formula  symmetry  functional  result
WTe<sub>2</sub>  C2/m, monoclinic  rev-vdW-DF2  volume 26.3 Å³ per atom
PtPd<sub>3</sub>Ge  Pm, monoclinic  MACE-MPA-0 (machine-learned potential)  highest zone-centre vibration of the computed cell 246.2 cm⁻¹; energy of mixing from Pd4Ge and Pt4Ge in the Cmmm structure -10.53 meV/atom